Computed values

When Sc5Te [Cm] is calculated with r2SCAN, the Fermi-level DOS including spin-orbit effects is 0.71 per eV per atom.